## wurtzite AlN(0001) capacitor with short-circuited W(110) electrodes, single-domain slab with 10 cation planes, bcc tungsten strained to fit it, atomically abrupt interfaces
r2SCAN+rVV10 results
remark: not checked against measurements
lower principal value of the electrode's lattice-mismatch strain when fitted to the film (positive if stretched): -1.7 %
highest eigenvalue of the in-plane strain tensor of the electrode matched to the film (tension positive): 0.4 %

## wurtzite AlN(0001) film sandwiched between Ti-terminated TiN(111) electrodes under short-circuit conditions, thickness 12 cation planes, B1-TiN strained in plane to the ferroelectric, atomically sharp interfaces, monodomain
r2SCAN+rVV10 results
remark: not checked against measurements
lower principal value of the electrode's lattice-mismatch strain when fitted to the film (positive if stretched): 3.9 %
highest eigenvalue of the in-plane strain tensor of the electrode matched to the film (tension positive): 3.9 %

## a shorted capacitor of wurtzite GaN (0001) between N-ended MoN(0001) electrodes, 8 cation planes thick, NiAs-type MoN strained to fit the film, abrupt single-domain model
r2SCAN+rVV10 results
remark: not checked against measurements
lower principal value of the electrode's lattice-mismatch strain when fitted to the film (positive if stretched): -3.4 %
highest eigenvalue of the in-plane strain tensor of the electrode matched to the film (tension positive): -3.4 %

## zero-bias MIM junction of FE Hf0.5Zr0.5O2(001) (Pca2_1) with Mo(110) on both sides, 8 cation planes thick, ordered alloy, bcc Mo strained to fit the film, single domain, polarization counted from cubic fluorite
r2SCAN+rVV10 results
remark: not checked against measurements
lower principal value of the electrode's lattice-mismatch strain when fitted to the film (positive if stretched): 0.7 %
highest eigenvalue of the in-plane strain tensor of the electrode matched to the film (tension positive): 2.6 %